In2GaAlO6 (R3), +2.25% uniaxial strain along [0001] by DFT-LDA -> theoretical lowest direct band-gap energy E$_{dir}$ 1.808 eV
mercury zinc sulfide HgZnS$_2$ (P6$_3$mc) by DFT (PBE) -> theoretical lowest direct band-gap energy E$_{dir}$ 0.372 eV
Ba3WS6 (Fm-3m), at 1.5 GPa by B3LYP -> theoretical lowest direct band-gap energy E$_{dir}$ 1.187 eV
GeSi$_7$ (P$\bar{4}$3m) by GFN1-xTB (tight binding) -> theoretical lowest direct band-gap energy E$_{dir}$ 0.233 eV
magnesium zinc oxide MgZn$_5$O$_6$ (R3) by PBE+D3 -> theoretical lowest direct band-gap energy E$_{dir}$ 1.201 eV
TiSi3C4 (P3m1) by GFN1-xTB (tight binding) -> theoretical lowest direct band-gap energy E$_{dir}$ 0.957 eV
spinel MgO$_4$Rh$_2$ by HSE06@PBE -> theoretical lowest direct band-gap energy E$_{dir}$ 2.932 eV
InGa3As4 (P-43m) by HSE06+D3(BJ)-ATM -> theoretical lowest direct band-gap energy E$_{dir}$ 0.981 eV; vs experiment: In0.25Ga0.75As (alloy, F-43m): band gap 1.18 eV (film, strained on GaAs, optical measurement)
CdTe (cadmium telluride), +2% biaxial (111) strain at constant perpendicular cell length by B3LYP -> theoretical lowest direct band-gap energy E$_{dir}$ 1.450 eV; vs experiment: unstrained CdTe (F-43m): band gap 1.45 eV (bulk)
LiCuClBr (P3m1) by GW (G0W0@PBE) -> theoretical lowest direct band-gap energy E$_{dir}$ 2.602 eV
thallium cadmium tin telluride Tl$_2$CdSnTe$_4$ (I$\bar{4}$2m), uniaxial strain ∥ [110]: +1.5%, transverse dimensions constant by PBE0@PBE -> theoretical lowest direct band-gap energy E$_{dir}$ 1.727 eV
copper aluminum gallium oxide Cu$_2$AlGaO$_4$ (P$\bar{3}$m1) by DFT (PBE) -> theoretical lowest direct band-gap energy E$_{dir}$ 1.936 eV